Simulation summary

Formula, Symmetry, Case, Theory, Remark, Result
I₅KSn₂, Fmmm, "aluminum-on-tin substitution, 1 in 8", r2SCAN meta-GGA, -, total magnetization of the cell 1 μ_B; largest single-site spin moment (m_max) 0.359 μ_B
SZn, P3m1, "tin-on-sulfur substitution (site 8 of 8), 1 in 24", r2SCAN meta-GGA, -, total magnetization of the cell 2 μ_B; largest single-site spin moment (m_max) 0.371 μ_B
Bi₂Br₉Cs₃, P3̄m1, "sulfur-on-bromine substitution (next to 2 Bi), 1 in 18", N12, -, total magnetization of the cell 1 μ_B; largest single-site spin moment (m_max) 0.203 μ_B
wurtzite-derived BeN₂Si, -, "neutral beryllium-on-silicon antisite defect, 32-atom cell", DFT-LDA, doubtful, total magnetization of the cell 0.283 μ_B
Al2SiO5, Pnnm, "Hg substituting for Al (5-fold site), 1 in 8", DFT-LDA, -, total magnetization of the cell 0.999 μ_B; largest single-site spin moment (m_max) 0.269 μ_B
Ca2Ni3ZnSi4, C222, "Fe substituting for Ni (4-fold site), 1 in 9", r2SCAN meta-GGA, doubtful, total magnetization of the cell 2.258 μ_B
ZnMnAsO, P4/nmm, "neutral O interstitial, 32-atom cell", DFT (PBEsol), doubtful, total magnetization of the cell 1.569 μ_B
6H-Ba₃CaO₉Ru₂, -, "neutral interstitial nickel, 30-atom cell", r2SCAN meta-GGA, not the ground state, total magnetization of the cell 6 μ_B; largest single-site spin moment (m_max) 1.280 μ_B
Ru2IrCo, P-6m2, "Ni substituting for Ir, 25% Ni", r2SCAN meta-GGA, doubtful, total magnetization of the cell 6.674 μ_B
trigonal GeSb₄Te₇, -, "selenium-on-germanium substitution, 1 in 4", rVV10, doubtful, total magnetization of the cell 0.208 μ_B; largest single-site spin moment (m_max) 0.067 μ_B
Ba₂HN, R3m, "neutral barium vacancy defect (site 1 of 2), 28-atom cell", DFT (PBEsol), -, total magnetization of the cell 2 μ_B; largest single-site spin moment (m_max) 0.245 μ_B
Al₄GaInP₆, P3m1, "neutral aluminum vacancy defect (site 2 of 4), 36-atom cell", DFT (PBEsol), doubtful: the cell isn't fully relaxed, total magnetization of the cell 0.975 μ_B; largest single-site spin moment (m_max) 0.151 μ_B